DFT results

We ran TASK on Sc3C2Br [P-3m1, trigonal] (in the Sc3C2Cl lattice) (remark: doubtful) and found that its hole effective mass (harmonic mean over directions) is 0.722 mₑ.
When ordered K0.5Li0.5HS [P-4m2, tetragonal] (at p = 8 GPa) is calculated with BLYP, the hole effective mass (harmonic mean over directions) is 1.661 mₑ.
When PbSnO3 [Amm2] is calculated with DFT (r2SCAN) (remark: doubtful), the hole effective mass (harmonic mean over directions) is 0.997 mₑ.
We ran r²SCAN+rVV10 on ferroelectric orthorhombic ZrO2 (+1.6% uniaxial strain parallel to [001]) and found that its hole effective mass (harmonic mean over directions) is 1.975 mₑ, its energy difference ΔE with respect to the unstrained lattice is 2.780 meV atom⁻¹ and its uniaxial normal stress (compression negative) is 5.227 GPa.
We ran r²SCAN+rVV10 on pyrochlore Lu2Mn2O7 and found that its hole effective mass (harmonic mean over directions) is 1.639 mₑ and its max. atomic spin moment m_s is 2.559 μB.
When Na2TiO3 [C2/c, monoclinic] (+0.5% uniaxial strain parallel to [001]) is calculated with DFT-PBEsol (remark: doubtful), the hole effective mass (harmonic mean over directions) is 1.430 mₑ.
When ordered In0.5Ga0.5AlO3 [R3, rhombohedral] (+1.5% uniaxial strain parallel to [11-20]) is calculated with optB88-vdW (remark: doubtful), the hole effective mass (harmonic mean over directions) is 1.705 mₑ.
When BiNbO4 [P-4m2, tetragonal] is calculated with vdW-DF-C09, the hole effective mass (harmonic mean over directions) is 0.659 mₑ.
When Ga3Al3P5As [P3m1, trigonal] (+1% biaxial strain parallel to (0001), zero out-of-plane strain) is calculated with DFT-PBEsol, the hole effective mass (harmonic mean over directions) is 0.322 mₑ, the energy difference ΔE with respect to the unstrained lattice is 2.451 meV atom⁻¹ and the average of the two in-plane principal stresses (tension taken as positive) is 1.978 GPa.
When In3AlB2N6 [Cm] (at 10 GPa) is calculated with SCAN, the hole effective mass (harmonic mean over directions) is 0.503 mₑ.
We ran DFT-PBEsol on ordered Ca0.5Sr0.5HfO3 [Amm2, orthorhombic] (remark: doubtful) and found that its hole effective mass (harmonic mean over directions) is 1.553 mₑ.
We ran LAK on ScBN2 [P3m1, trigonal] and found that its hole effective mass (harmonic mean over directions) is 1.458 mₑ.